Simulation summary

formula & space group & case & theory & remark & result \\
\hline
Ga$_{6}$HfV$_{6}$ & Immm & Hf$_{\mathrm{V}}$ (q = 0) (site 2 of 2), calculated in a cell of 26 atoms & GGA-PBEsol & - & D(E) averaged from about 0.4 eV below to about 0.4 eV above E$_{F}$ 0.822 states/eV per atom \\
C$_{2}$SSeTi$_{4}$ & P$\bar{6}$m2 & - & M11-L & - & D(E) averaged from about 0.4 eV below to about 0.4 eV above E$_{F}$ 0.379 states/eV per atom \\
AlOZr$_{3}$ & Cmcm & - & r²SCAN & - & D(E) averaged from about 0.4 eV below to about 0.4 eV above E$_{F}$ 0.547 states/eV per atom \\
GeSi$_{4}$Sn & P$\bar{3}$m1 & Ge$_{\mathrm{i}}$ (q = 0), calculated in a cell of 36 atoms & GGA-PBEsol & - & D(E) averaged from about 0.4 eV below to about 0.4 eV above E$_{F}$ 0.158 states/eV per atom \\
ZrPS & C2/m & - & DFT-LDA & - & D(E) averaged from about 0.4 eV below to about 0.4 eV above E$_{F}$ 0.195 states/eV per atom \\
AsHf$_{2}$P & P6$_{3}$/mmc & As$_{\mathrm{P}}$ (q = 0), calculated in a cell of 32 atoms & rVV10 & - & D(E) averaged from about 0.4 eV below to about 0.4 eV above E$_{F}$ 0.259 states/eV per atom \\
In$_{2}$MgRh$_{3}$ & P$\bar{3}$m1 & Zn$_{\mathrm{In}}$, substituted fraction x = 1/12 & r²SCAN+rVV10+SOC & - & D(E) averaged from about 0.4 eV below to about 0.4 eV above E$_{F}$ 0.293 states/eV per atom \\
AuPtTi$_{6}$ & Pm$\bar{3}$ & Ti$_{\mathrm{Au}}$ (q = 0), calculated in a cell of 32 atoms & r²SCAN & - & D(E) averaged from about 0.4 eV below to about 0.4 eV above E$_{F}$ 1.209 states/eV per atom \\
D022 vanadium trialuminide & - & Sb$_{\mathrm{Al}}$ (site 2 of 2), substituted fraction x = 1/27 & HSE & doubtful: the average over energy may be far from the value at the Fermi level itself, and can even change the other way & D(E) averaged from about 0.4 eV below to about 0.4 eV above E$_{F}$ 0.191 states/eV per atom \\
PtSe$_{3}$Ta$_{2}$Te$_{3}$ & Cm & - & optB88-vdW & - & D(E) averaged from about 0.4 eV below to about 0.4 eV above E$_{F}$ 0.240 states/eV per atom \\
CS$_{2}$SeY$_{4}$ & P2/m & Br$_{\mathrm{S}}$ (site 2 of 2), substituted fraction x = 1/8 & r²SCAN & - & D(E) averaged from about 0.4 eV below to about 0.4 eV above E$_{F}$ 0.288 states/eV per atom \\
Hf$_{2}$N$_{2}$Ti & C2/m & O$_{\mathrm{N}}$ (next to 5 Hf and 1 Ti), substituted fraction x = 1/12 & HSE & - & D(E) averaged from about 0.4 eV below to about 0.4 eV above E$_{F}$ 0.297 states/eV per atom \\
In$_{2}$Mg$_{5}$Zn & C2/m & - & HSE & - & D(E) averaged from about 0.4 eV below to about 0.4 eV above E$_{F}$ 0.334 states/eV per atom \\
Pb2CdSnTe4 & P4/mmm & - & HSE & doubtful & D(E) averaged from about 0.4 eV below to about 0.4 eV above E$_{F}$ 0.171 states/eV per atom \\
AuSiY & P6$_{3}$/mmc & V$_{\mathrm{Si}}$ (q = 0), calculated in a cell of 24 atoms & OFR2 & - & D(E) averaged from about 0.4 eV below to about 0.4 eV above E$_{F}$ 0.469 states/eV per atom \\
Cd2SnPbAs2Sb2 & C2 & - & r²SCAN & - & D(E) averaged from about 0.4 eV below to about 0.4 eV above E$_{F}$ 0.120 states/eV per atom; energy of mixing ΔE$_{mix}$ (reference states: CdSnAsSb and CdPbAsSb, both in space group I212121) -0.067 meV per atom \\
Pd$_{6}$Sb$_{3}$Y$_{2}$ & P$\bar{6}$2m & - & TM & - & D(E) averaged from about 0.4 eV below to about 0.4 eV above E$_{F}$ 0.442 states/eV per atom \\
α-molybdenum diboride & P6/mmm & Pd$_{\mathrm{Mo}}$, doped with 6.25% palladium & HSE & - & D(E) averaged from about 0.4 eV below to about 0.4 eV above E$_{F}$ 0.342 states/eV per atom \\
CaGaIn$_{6}$ & P4/mmm & Ca$_{\mathrm{Ga}}$ (q = 0), calculated in a cell of 32 atoms & HSE & - & D(E) averaged from about 0.4 eV below to about 0.4 eV above E$_{F}$ 0.392 states/eV per atom \\
BiNbSi & P4/nmm & - & SG4 & - & D(E) averaged from about 0.4 eV below to about 0.4 eV above E$_{F}$ 0.334 states/eV per atom \\
Ca$_{2}$Pd$_{4}$Si$_{3}$Sn & P$\bar{4}$m2 & Ga$_{\mathrm{Si}}$ (5-fold site), substituted fraction x = 1/12 & r²SCAN & - & D(E) averaged from about 0.4 eV below to about 0.4 eV above E$_{F}$ 0.444 states/eV per atom \\
Al$_{2}$WZn & I4/mmm & - & HSE & - & D(E) averaged from about 0.4 eV below to about 0.4 eV above E$_{F}$ 0.053 states/eV per atom \\
As$_{3}$Yb$_{4}$ & I$\bar{4}$3d & V$_{\mathrm{Yb}}$ (q = 0), calculated in a cell of 28 atoms & GGA-PBEsol & - & D(E) averaged from about 0.4 eV below to about 0.4 eV above E$_{F}$ 0.655 states/eV per atom \\
Zr3Pt2PdZn3 & P31m & - & TM & - & D(E) averaged from about 0.4 eV below to about 0.4 eV above E$_{F}$ 0.643 states/eV per atom \\